First-principles data

At the rev-vdW-DF2 level, atomic H on the ferromagnetic Ni(111) surface (the most weakly bound atom of an adsorbed layer of 14.7 H atoms/nm² (7 per cell), with the others left on the surface, most stable site) shows a lowest of the three vibrational frequencies of H (host atoms fixed) of 917 1/cm, a wavenumber ν̃ of the second highest of three localised hydrogen vibrations in a static lattice of 1032 1/cm and a ν_max(H) (highest of 3 modes, fixed host) of 1195 1/cm.